Calculated properties

amorphous In-Ga-Zn oxide (In:Ga:Zn = 4:1:1), In atom (with a share of the trapped electrons; neighbours O at 2.13, 2.17, 2.22, 2.32 and 2.41 Å; nearest metal In at 2.89 Å; 2.69 Å from the defect) at interstitial H (charge -1; as a hydroxyl; nearest metals In at 2.6 Å, In at 2.7 Å, In at 2.7 Å, In at 2.7 Å and In at 2.7 Å) | LAK ΔSCF on r2SCAN geometries (remark: not checked against measurements; a learned potential made the glass; the structure isn't a minimum in HSE06; it may ionize in a larger cell; metals trap two of the electrons, and in HSE06 such forms are almost never as stable as charge +1; without the cell's charged background, about 0.2 eV higher per unit of positive charge) | In 3d core-level shift (CLS) from the mean In binding energy in the pristine film -0.20 eV
parallel bilayer of H-WTe2 on GaS in AbbA CaC stacking, stacking written from the bottom layer up, anion sites capitalized, lattice mismatch fully accommodated by strain | optB86b-vdW (remark: not checked against measurements; sensitive to the choice of valence shells) | energy relative to AbbA BcB stacking -14.12 meV per unit cell | vdW gap d_vdW (atomic plane to atomic plane) 3.278 angstrom
I adatom on Rh(111) already carrying 9.9 F atoms/nm², slab cell with a surface area of 1.01 nm² | RPBE//rev-vdW-DF2 (remark: the same calculation in rev-vdW-DF2 missed its lab check on clean surfaces) | E_ads (negative if bound) -1.95 eV | ΔΔE_ads vs. clean surface (positive = weaker binding) 0.69 eV
rutile GeO2 (space group P42/mnm), Ni on Ge's site, charge -2, spin 1, about D2h symmetry, nucleus: O with 2 Ge at 1.80 Å and 1 Ni at 2.00 Å, 2.0 Å from the atom with the most spin, mean of 2 alike | PBEsol on HSE06 geometries | ¹⁷O isotropic hyperfine coupling constant -45.9 MHz | anisotropic ¹⁷O hyperfine coupling constant b (A∥ = a + 2b) -3.77 MHz | electric quadrupole interaction constant eQV_zz/h of O-17 7.48 MHz | net spin within the atom's Voronoi cell 0.043 electrons
amorphous In-Ga-Zn oxide (In:Ga:Zn = 2:1:3), O atom (neighbours Ga at 1.88 Å (which has 4 O), In at 2.18 Å (5 O), In at 2.25 Å (4 O), In at 2.34 Å (5 O); 2.6 Å from the defect) at an O vacancy (charge 0; the missing O was bonded to 3 In; nearest metals In at 1.9 Å, In at 2.0 Å, In at 2.6 Å, Ga at 2.7 Å and Ga at 3.2 Å) | HSE06 on r2SCAN geometries (remark: such values missed their lab check; a learned potential made the glass) | ¹⁷O NMR quadrupolar coupling parameter C_Q 3.13 MHz | asymmetry parameter η of the electric field gradient tensor 0.55
In-Ga-O in the amorphous phase (In:Ga at. ratio 3:1), O atom (bonded to 2 In and 1 Ga; 3.00 Å from the defect) at an O vacancy with one H 2.3 Å away (charge -1; as H on metal; the missing O was bonded to 4 In; the metals nearest to the vacant site are Ga at 1.6 Å, In at 2.2 Å, In at 2.3 Å, In at 2.6 Å and In at 3.7 Å) | HSE06 on r2SCAN geometries (remark: such values missed their lab check; a learned potential made the glass; it may ionize in a larger cell; metals trap two of the electrons, and in HSE06 such forms are almost never as stable as charge +1) | ¹⁷O NMR quadrupolar coupling parameter C_Q 4.11 MHz
CaAg2 (space group Imma), averaged over orientations, single crystal with fully diffuse surfaces | r2SCAN with spin–orbit coupling + a Boltzmann size-effect model (remark: not checked against measurements; its bulk resistivity comes from a calculation that missed its lab check) | square-wire resistivity at 295 K and 5 nm linewidth 40.2 μΩ·cm | square-wire resistivity at 295 K and 10 nm linewidth 24.2 μΩ·cm | square-wire resistivity at 295 K and 20 nm linewidth 16.0 μΩ·cm | square-wire resistivity at 295 K and 50 nm linewidth 11.0 μΩ·cm
H–Si(110) (one Si–H bond per top-layer atom), O atom (bonded to 2 Si of the surface) of reacted N2O (split into N2 (with no bond to the surface) and O (on Si)), θ = 0.80 nm⁻² | HSE06 ΔSCF on r2SCAN+rVV10 geometries (remark: not checked against measurements; other products may be lower) | O 1s core-electron binding energy shift (ΔCEBE) relative to O bound to N in an isolated N₂O molecule -5.81 eV
TiSi (space group Pnma), La migration by the vacancy mechanism, on Si's site, paired with a vacancy of Si, axes b < c < a, rich limits set by the pure elements or spontaneous vacancies, ignoring other compounds | r2SCAN meta-GGA (remark: this method missed its lab check; diffusion in real samples may be far faster) | Ti-rich activation energy for diffusion via equilibrium vacancies 1.97 eV | Si-rich activation energy for diffusion via equilibrium vacancies 3.58 eV
HfZrO4 (space group P-1), Li on Hf's site, an ordered alloy | DD-RSH-CAM | transition level ε(+1/0) measured from the VBM 2.22 eV | transition level ε(+1/0) measured down from the CBM 4.31 eV | transition level ε(0/-3) measured from the VBM 2.41 eV | transition level ε(0/-3) measured down from the CBM 4.12 eV
Mg-doped polar orthorhombic Hf₀.₂₅Zr₀.₇₅O₂ (Pca2₁) with Mg on 6.25% of cation sites and charge-compensating vacancies on 3.12% of O sites, zero external stress, random alloy modelled by one Zr₂₃Hf₇Mg₂O₆₂ SQS | r2SCAN+rVV10 | mean Bader net atomic charge on magnesium 1.77 e | mean Bader net atomic charge on zirconium 2.68 e | mean Bader net atomic charge on hafnium 2.73 e | mean Bader net atomic charge on oxygen -1.36 e
a shorted capacitor of tetragonal (P42/nmc) ZrO2 (100) between Ni(001) electrodes, 8 cation planes thick, clamped to the polar phase's lattice, pseudocubic indices, fourfold axis in the plane along the polar phase's long axis, fcc Ni strained to fit the film, abrupt single-domain model | LDA on r2SCAN+rVV10 geometries (remark: not checked against measurements) | change in the capacitor's total energy on going from the polar film to this phase 49 meV per formula unit | two-interface and field contribution to the energy versus the polar capacitor 0.16 J/m^2